Calculated properties

A Zn atom (bonded to 4 O; 2.83 Å from the defect) at interstitial H (charge +1; as a hydroxyl; nearest metals Zn at 2.3 Å, In at 2.5 Å, Zn at 2.8 Å, In at 2.9 Å and Zn at 3.1 Å) in InGaZnO$_{4}$ quenched into the amorphous state at 270 K ps⁻¹ was studied in LAK on r²SCAN geometries (remark: such values missed their lab check; a learned potential made the glass), where its ⁶⁷Zn quadrupolar coupling constant C_Q equals 27.0 MHz.